Calculated properties

Crystal  System  Functional  Remark  Hf 4f7/2 binding energy (referenced to the vacuum level of the adsorbate-free surface, calibrated to one measured line) [eV]
amino-functionalized (001) facet of monoclinic-phase HfO2, carrying 3.8 NH2 bridges and 3.8 OH bridges per nm²  Hf atom (in C8H25HfN4; bonded to 4 N, and to O and N of the surface) of reacted Hf(NMe2)4 (turned into C8H25HfN4 (with H from the slab, on N and O)), surface concentration Γ = 0.95 nm⁻²  r2SCAN ΔSCF on r2SCAN+rVV10 geometries  its lab check passed, but had no case like this; the surface is metastable, as it has a lower form; its calibration, in a metal, may not carry over; other products may be lower; less sure for a transition metal in a compound  20.01